DFT results

K3Nd2YSe6 in No. 12 by r2SCAN+rVV10 shifted to the HSE06 gap => long-wavelength refractive index 2.28, electronic part of the relative permittivity (εel) 5.21, real part of the complex refractive index at 589 nm 2.43, long-wavelength birefringence 0.132, birefringence Δn at 589 nm 0.182, Abbe coefficient 10